Simulation summary

r²SCAN+rVV10 gives Cd2ZnC10N4O8H14Cl4 (P-1) an E_f of -0.71 eV/atom.

DFT-HSE06 predicts that monoclinic Pb3Zn4Se7 (Cm) has a calculated direct band gap of 1.806 eV.

Tersoff (force field) predicts that GeSi5 (C222) (+3% biaxial strain in the (001) plane) has a cell volume per atom of 21.0 Å³ per atom.

DFT-PBEsol gives orthorhombic MgHg3Se2Te2 (Cmm2) a cell volume per atom of 31.1 Å³ per atom.